{"formula": "Ag", "sg": "No. 225", "case": "in shear on (110) along [1-10], other stresses relaxed", "xc": "r2SCAN", "shortest Ag–Ag bond length at peak stress among bonds present in the unstrained crystal [Å]": 2.84, "largest separation of initially neighboring silver atoms at the highest stress reached [Å]": 3.04}